{"compound": "alpha-Al2O3", "system": "silicon–vacancy defect pair (SiAl–VO), charge 0, spin 1/2, about C1 symmetry, nucleus: Si with 3 O at 1.78 to 1.93 Å, part of the defect and with the most spin", "method": "PBEsol on HSE06 geometries", "remark": "this charge is never the stable one; the isotropic part lacks core polarization", "²⁹Si isotropic hf coupling (Axx + Ayy + Azz)/3 [MHz]": -1657, "A_dip(²⁹Si) (A∥ = A_iso + 2A_dip) [MHz]": -11.9}
{"compound": "diamond cubic Si", "space_group": "Fd-3m", "system": "Zn on Si's site next to Zn on Si's site, charge -1, spin 1/2, about C2h symmetry, nucleus: Si with 4 Si at 2.33 to 2.36 Å, 2.33 Å from the atom with the most spin, mean of 4 alike", "method": "PBEsol on HSE06 geometries", "remark": "probably depends on the cell's size; the isotropic part lacks core polarization", "²⁹Si isotropic hf coupling (Axx + Ayy + Azz)/3 [MHz]": 1.68, "A_dip(²⁹Si) (A∥ = A_iso + 2A_dip) [MHz]": -0.82}
{"compound": "4H-SiC", "space_group": "P63mc, #186", "system": "iron incorporated on the silicon sublattice (FeSi), 4H polytype, charge 0, spin 2, on the hexagonal site of Si, about Cs symmetry, nucleus: Si with 4 C at 1.88 to 1.90 Å, 3.07 Å from the atom with the most spin, mean of 2 alike", "method": "r2SCAN on HSE06 geometries", "remark": "the isotropic part lacks core polarization", "²⁹Si isotropic hf coupling (Axx + Ayy + Azz)/3 [MHz]": -8.22, "A_dip(²⁹Si) (A∥ = A_iso + 2A_dip) [MHz]": -0.51}
{"compound": "beta-Si3N4", "space_group": "P63/m", "system": "Si on N's site next to interstitial O, charge 0, spin 1/2, on the N site with 3 Si at a mean 1.74 Å, about C1 symmetry, nucleus: Si with 4 N at 1.71 to 1.74 Å, 3.44 Å from the atom with the most spin", "method": "DD-PBE0 on HSE06 geometries", "remark": "this charge is never the stable one; the isotropic part lacks core polarization", "²⁹Si isotropic hf coupling (Axx + Ayy + Azz)/3 [MHz]": -5.56, "A_dip(²⁹Si) (A∥ = A_iso + 2A_dip) [MHz]": -0.40}
{"compound": "InGaZnO4", "space_group": "P2/m, #10", "system": "nitrogen–silicon defect pair (NO–SiGa), Ga and Zn ordered in rows, charge +1, spin 1/2, on the O site with 2 Ga and 2 Zn at a mean 2.03 Å, about C1 symmetry, nucleus: Si with 3 O at 1.64 to 1.69 Å and 1 N at 1.76 Å, part of the defect, 1.76 Å from the atom with the most spin", "method": "DD-PBE0 on HSE06 geometries", "remark": "the isotropic part lacks core polarization", "²⁹Si isotropic hf coupling (Axx + Ayy + Azz)/3 [MHz]": 35.1, "A_dip(²⁹Si) (A∥ = A_iso + 2A_dip) [MHz]": -0.53}
{"compound": "sinoite (Si2N2O)", "system": "oxygen-site vacancy (VO), charge -1, spin 1/2, about C1 symmetry, nucleus: Si with 3 N at 1.79 to 1.84 Å and 1 Si at 2.38 Å, with the most spin", "method": "DD-PBE0 on HSE06 geometries", "remark": "the isotropic part lacks core polarization", "²⁹Si isotropic hf coupling (Axx + Ayy + Azz)/3 [MHz]": 17.1, "A_dip(²⁹Si) (A∥ = A_iso + 2A_dip) [MHz]": -19.4}
{"compound": "monoclinic HfO2", "system": "carbon–silicon defect pair (CO–SiHf), charge +1, spin 1/2, on the O site with 4 Hf at a mean 2.20 Å, about C1 symmetry, nucleus: Si with 3 O at 1.64 to 1.67 Å and 1 C at 1.85 Å, part of the defect, 1.85 Å from the atom with the most spin", "method": "DD-PBE0 on HSE06 geometries", "remark": "this charge is never the stable one; the isotropic part lacks core polarization", "²⁹Si isotropic hf coupling (Axx + Ayy + Azz)/3 [MHz]": 41.0, "A_dip(²⁹Si) (A∥ = A_iso + 2A_dip) [MHz]": -3.32}
{"compound": "alpha-quartz SiO2", "space_group": "P3221", "system": "interstitial F next to interstitial H, charge +1, spin 1/2, about C1 symmetry, nucleus: Si with 4 O at 1.60 to 1.63 Å, 3.06 Å from the atom with the most spin", "method": "r2SCAN on HSE06 geometries", "remark": "HSE06, which gave the structure, may spread the hole too far; the isotropic part lacks core polarization", "²⁹Si isotropic hf coupling (Axx + Ayy + Azz)/3 [MHz]": 2.68, "A_dip(²⁹Si) (A∥ = A_iso + 2A_dip) [MHz]": -0.74}
{"compound": "zinc-blende SiGe", "space_group": "F-43m", "system": "vacancy of Si, an ordered alloy, charge -3, spin 1/2, about C2v symmetry, nucleus: Si with 4 Ge at 2.40 to 2.42 Å, 6.32 Å from the atom with the most spin, mean of 2 alike", "method": "HSE", "remark": "the isotropic part lacks core polarization", "²⁹Si isotropic hf coupling (Axx + Ayy + Azz)/3 [MHz]": -11.5, "A_dip(²⁹Si) (A∥ = A_iso + 2A_dip) [MHz]": -2.19}